Computed values

crystal; case; method; remark; result
Cu (111), bare; "reaction [C4H9N]H* + RuO4 → [C4H9N]ORuO2(OH)* at a full inhibitor layer of butylamine (bound by BuNH2 → C4H10N* + ½ H2; 6.1 per nm²), 1.48 nm² slab cell, gas phase at 10 Pa"; transition-state theory on optB88-vdW//r2SCAN+rVV10; "not checked against measurements; an unconfirmed saddle; the adsorbed precursor is ionized, so this holds only at about one per cell; with estimated vibrations"; "log10 of the net rate per site in s⁻¹, ignoring competing reactions (150 °C) -4.8; log10 of the net rate per site in s⁻¹, ignoring competing reactions (250 °C) -3.8; log10 of the net rate per site in s⁻¹, ignoring competing reactions (350 °C) -4.5"
Si dangling bond (backed by two Si and one O) with added F near the interface of La-doped HfO2/SiO2 on Si(001); 0.5 Å deep in Si, interface 1, top SiO₂/Si(001) interface; hybrid DFT (HSE06); "one site in one model; the site was built around H, so may be tight; a lower structure may be missing; not checked against measurements"; "binding energy (positive if bound) relative to interstitial F 6.6 Å into the Si (Fermi level at the VBM of Si) 2.73 eV; binding energy (positive if bound) relative to interstitial F 6.6 Å into the Si (Fermi level at mid-gap of Si) 3.51 eV; binding energy (positive if bound) relative to interstitial F 6.6 Å into the Si (Fermi level at the CBM of Si) 3.50 eV"